First-principles data

Q: What does HSE give for the (100) Mg$_3$ZnTe$_4$ surface (space group P$\bar{4}$3m) (terminated by a half layer of Mg over 2 Te, from the bulk band edges)?
A: The EA is 4.39 eV.